Simulation summary

Within HSE06, orthorhombic MoTiGe2Si2 [Amm2] is found to have a volume of 14.4 Å³/atom.
Within HSE06, trigonal silver sodium copper selenide (AgNaCu2Se2) [P-3m1] (remark: doubtful) is found to have a computed band gap of 0.54 eV.
Within r2SCAN, Pd2LiCd5 [Cmmm] is found to have a lowest optical phonon at the zone centre (negative if imaginary) of 27.23 cm⁻¹.
tetragonal zirconium copper germanide (Zr2CuGe) [P4/mmm] (constrained to the Ti2CuGe lattice) was studied in N12, where its lowest optical phonon at the zone centre (negative if imaginary) equals 121.6 cm⁻¹.
Within HSE06, trigonal MoTaSe2Te2 [P3m1] (-1.6% (0001) biaxial strain) is found to have a density of states within about 0.2 eV of the Fermi level of 0.384 states/eV per atom.
Within TASK, orthorhombic AlGaBP3 [C2221] is found to have a mean electron mass of 0.32 m_e.
Within HSE06, α-SnS [Pnma] (-2.25% uniaxial deformation along [010], cell otherwise fixed) is found to have a mean distance to the nearest neighbour of 2.626 Å, a shortest distance from S to its first shell of neighbours of 2.626 Å and a longest distance from S to its first shell of neighbours of 2.630 Å.
cubic cesium arsenide (Cs3As) [Fm-3m] was studied in LDA (remark: doubtful: it includes the strain energy of another functional's geometry), where its energy of formation equals -0.36 eV/atom.
rhombohedral NiGeF6 [R-3] was studied in HISS, where its hole mass (harmonic mean over directions) equals 5.434 m_e and its largest spin moment on one atom equals 1.836 μB.
Within HISS, Ti6MoAlC4 [P-6m2] is found to have a computed band gap of 0.00 eV.
monoclinic SnZnCu2SeSTe2 [Cm] was studied in MACE-MPA-0 (machine-learned potential), where its bulk modulus equals 49 GPa.
orthorhombic niobium molybdenum silicide (NbMoSi) [Fmmm] was studied in PET-OMAD-S (machine-learned potential), where its energy of formation equals -0.49 eV/atom.
monoclinic Ga5InSe5S [Cm] (at 4 GPa) was studied in LDA, where its computed smallest direct gap equals 0.742 eV.
Within r2SCAN, PtCd3 [C2/m] is found to have a density of 11.77 g/cm³, a mean distance to the nearest neighbour of 2.861 Å, a lattice constant a of 10.08 Å, a lattice constant b of 3.101 Å, a lattice constant c of 4.957 Å and a β of the conventional cell of 104.2 °.
cubic lutetium zirconium selenide (Lu2Zr2Se7) [Fd-3m] was studied in PBEsol, where its energy of formation equals -1.25 eV/atom.
cubic antiperovskite Ca3GeO [Pm-3m] (+1.5% uniaxial deformation along [001], cell otherwise fixed) was studied in PET-OMat-S (machine-learned potential), where its energy relative to the unstrained cell equals 1.683 meV/atom and its uniaxial stress, positive in tension equals 1.678 GPa.